| formula | space group | system | theory | remark | result |
|---|---|---|---|---|---|
| rhombohedral Tl2ScRbI6 | R3 | neutral scandium on the thallium site (Sc_Tl) (site 2 of 2), 30 atoms per supercell | BLYP | - | net μ_spin per cell 2 Bohr magnetons; largest on-site spin moment 0.566 Bohr magnetons |
| trigonal Al5GaAs3Sb3 | P3m1 | arsenic-site phosphorus (P_As) (next to 1 Al and 3 Ga), 1-in-12 replacement | DFT-LDA | doubtful: it includes the strain energy of another functional's geometry | energy of substitution -0.01 eV |
| BaZnIn3 | I4mm | neutral B interstitial, 25-atom cell, from the pure elements | DFT-LDA | doubtful: it includes the strain energy of another functional's geometry | defect formation energy 2.48 eV |
| CaCuSn | Pnma | As substituting for Sn, 1 in 8 | GGA-PBEsol | - | density of states within about 0.4 eV of the Fermi energy 0.401 states/eV per atom |
| rock-salt InAs | Fm-3m | indium-site mercury (Hg_In), 1-in-16 replacement | PET-OMAD-S (machine-learned potential) | - | energy of substitution 0.59 eV |
| tetragonal In4CuY5 | P4/mmm | - | WC | doubtful: it includes the strain energy of another functional's geometry | formation enthalpy -0.48 eV/atom |
| tetragonal VBa2S4 | I4/mmm | vanadium-site niobium (Nb_V), 1-in-5 replacement | r²SCAN | doubtful: the average over energy may be far from the value at the Fermi level itself, and can even change the other way | density of states within about 0.4 eV of the Fermi energy 0.277 states/eV per atom; spin polarization around the Fermi energy 80.73 % |
| hexagonal InAuZr | P63/mmc | neutral indium-site vacancy (V_In), 36 atoms per supercell | GGA-PBEsol | - | density of states within about 0.4 eV of the Fermi energy 0.461 states/eV per atom |